formula; symmetry; system; method; remark; result
cubic CaTe2; Pa-3; P substituting for Te, substitution level 1/16; DFT-PBE; -; "net spin magnetic moment per cell 1 μB; maximum atom-resolved spin moment 0.578 μB"
orthorhombic BTO; C222_1; neutral O vacancy (site 5 of 5), 30-atom supercell; DFT-r2SCAN; -; "net spin magnetic moment per cell 1.979 μB; maximum atom-resolved spin moment 0.327 μB"
monoclinic NbO5Ta; P2/m; As substituting for O (site 5 of 6), 10% As doping; DFT-PBE; doubtful; "net spin magnetic moment per cell 0.140 μB; maximum atom-resolved spin moment 0.042 μB"
4H-ZnS; P63mc; In substituting for Zn (site 1 of 2), 1 in 16; DFT (LDA); doubtful: the moment doesn't fit the electron count, so bands are partly filled on this k-mesh; "net spin magnetic moment per cell 0.609 μB; maximum atom-resolved spin moment 0.188 μB"
half-Heusler NiSbSc; F-43m; neutral interstitial Sc, 24-atom supercell; r2SCAN+rVV10; doubtful: the moment doesn't fit the electron count, so bands are partly filled on this k-mesh; "net spin magnetic moment per cell 1.71 μB; maximum atom-resolved spin moment 0.434 μB"
InGa3TeSe3; P3m1; neutral Ga vacancy (next to 1 Ga and 3 Se), under -0.75% of biaxial strain in the (0001) plane (on the ordered crystal's own axes), 32-atom cell; r2SCAN+D4; doubtful: the moment doesn't fit the electron count, so bands are partly filled on this k-mesh; "net spin magnetic moment per cell 0.556 μB; maximum atom-resolved spin moment 0.111 μB"
trigonal Ga4SSe3; P3m1; Ge substituting for Ga (site 1 of 4), substitution level 1/16; optB86b-vdW; doubtful: the moment doesn't fit the electron count, so bands are partly filled on this k-mesh; "net spin magnetic moment per cell 0.637 μB; maximum atom-resolved spin moment 0.096 μB"
trigonal GeK2Sb2Sn; P3m1; Bi substituting for Sn (site 1 of 2), substitution level 1/8; DFT-r2SCAN; doubtful: the moment doesn't fit the electron count, so bands are partly filled on this k-mesh; "net spin magnetic moment per cell 0.557 μB; maximum atom-resolved spin moment 0.053 μB"
tetragonal PTO; P4mm; Bi substituting for Pb, 12.5% Bi doping; DFT-PBEsol; doubtful; "net spin magnetic moment per cell 0.105 μB; maximum atom-resolved spin moment 0.016 μB"
LaY2AlO6; R3; N substituting for O (next to 1 Al, 1 La and 2 Y), 16.7% N; DFT-r2SCAN; -; net spin magnetic moment per cell 1 μB
trigonal SeTeW; P3m1; Bi substituting for Te (site 4 of 4), 8.33% Bi doping; PBE+D3(BJ); doubtful: the moment doesn't fit the electron count, so bands are partly filled on this k-mesh; "net spin magnetic moment per cell 0.693 μB; maximum atom-resolved spin moment 0.069 μB"
monoclinic Ba2MnO3; C2/c; neutral interstitial O, 24-atom supercell; DFT-PBE; not the ground state; "net spin magnetic moment per cell 18 μB; maximum atom-resolved spin moment 3.661 μB"
Mo2S3Se; P-6m2; Nb substituting for Mo (site 1 of 3), 1 in 12; DFT-PBEsol; doubtful; "net spin magnetic moment per cell 0.000 μB; maximum atom-resolved spin moment 0.000 μB"
trigonal F3H6P3Y2; P321; neutral F vacancy, 42-atom supercell; DFT-PBE; -; "net spin magnetic moment per cell 1 μB; maximum atom-resolved spin moment 0.061 μB"
Lu2TaNbO8; P2; neutral Ta-on-Lu antisite (site 1 of 2), 24-atom cell; DFT-PBEsol; -; "net spin magnetic moment per cell 2 μB; maximum atom-resolved spin moment 0.684 μB"
Cu2InGaO4; Pmma; neutral In vacancy, 32-atom cell; DFT (LDA); -; "net spin magnetic moment per cell 3 μB; maximum atom-resolved spin moment 0.325 μB"
trigonal CGe2Si2Sn; P3m1; neutral Sn vacancy, 24-atom supercell; optB86b-vdW; -; "net spin magnetic moment per cell 0.001 μB; maximum atom-resolved spin moment 0.000 μB"
tetragonal GaInN4Y2; P-42m; Zn substituting for In, substitution level 1/4; DFT-PBE; doubtful: the moment doesn't fit the electron count, so bands are partly filled on this k-mesh; "net spin magnetic moment per cell 0.693 μB; maximum atom-resolved spin moment 0.064 μB"
zinc-blende scandium mononitride; F-43m; O substituting for N, substitution level 1/16; DFT-PBE; -; "net spin magnetic moment per cell 0.999 μB; maximum atom-resolved spin moment 0.045 μB"
molybdenite (molybdenum disulphide); P6_3/mmc; neutral Mo vacancy, 24-atom supercell; DFT (LDA); doubtful: the moment doesn't fit the electron count, so bands are partly filled on this k-mesh; "net spin magnetic moment per cell 1.868 μB; maximum atom-resolved spin moment 0.215 μB"
trigonal AsIn2Sb; P3m1; neutral Sb antisite on the In site (next to 1 As and 3 Sb), 36-atom supercell; DFT-PBEsol; doubtful; "net spin magnetic moment per cell 0.231 μB; maximum atom-resolved spin moment 0.027 μB"
trigonal S3SeSnTi; P3m1; Sb substituting for S (site 1 of 3), (0001)-oriented, in-plane biaxial strain of +1.6%, 1 of 12 sites doped; PBE+D3(BJ); doubtful; "net spin magnetic moment per cell 0.174 μB; maximum atom-resolved spin moment 0.040 μB"
orthorhombic GeO4Si; C222_1; Fe substituting for Si, substitution level 1/4; DFT-PBE; -; "net spin magnetic moment per cell 4 μB; maximum atom-resolved spin moment 3.197 μB"
tetragonal potassium tetrafluoroaurate; I4/mcm; neutral F vacancy, 24-atom supercell; PBE+D3(BJ); -; "net spin magnetic moment per cell 1 μB; maximum atom-resolved spin moment 0.571 μB"
InSe; -; Zn substituting for In in a sheet, 1 in 24; DFT-PBE; doubtful: a missing or small moment may come from starting with too little spin, or none; "net spin magnetic moment per cell 0.000 μB; maximum atom-resolved spin moment 0.000 μB"
Mo2SSe3; P3m1; neutral F interstitial, 24-atom cell; DFT-PBEsol; doubtful; "net spin magnetic moment per cell 0.004 μB; maximum atom-resolved spin moment 0.001 μB"
diamond cubic Si; Fd-3m; neutral Si vacancy, 32-atom cell; DFT-PBEsol; doubtful: the moment doesn't fit the electron count, so bands are partly filled on this k-mesh; "net spin magnetic moment per cell 0.666 μB; maximum atom-resolved spin moment 0.038 μB"
Li2BrI; P3m1; neutral Br vacancy, 36-atom cell; PBE+D3; -; "net spin magnetic moment per cell 1 μB; maximum atom-resolved spin moment 0.313 μB"
orthorhombic N2O3Zr3; Cmc2_1; C substituting for N (4-fold site), 12.5% C doping; DFT-PBEsol; -; "net spin magnetic moment per cell 1 μB; maximum atom-resolved spin moment 0.444 μB"
VSn4S5Se5; Cm; Cl substituting for S (site 5 of 5), 20% Cl; PBE+D3(BJ); doubtful: the moment doesn't fit the electron count, so bands are partly filled on this k-mesh; "net spin magnetic moment per cell 1.891 μB; maximum atom-resolved spin moment 1.617 μB"
orthorhombic O8Ti3V; Cmmm; Bi substituting for Ti (site 1 of 2), substitution level 1/6; DFT-PBEsol; -; "net spin magnetic moment per cell 0.995 μB; maximum atom-resolved spin moment 0.851 μB"
monoclinic zinc tungstate; -; Bi substituting for Zn, substitution level 1/4; DFT-PBEsol; -; "net spin magnetic moment per cell 0.970 μB; maximum atom-resolved spin moment 0.231 μB"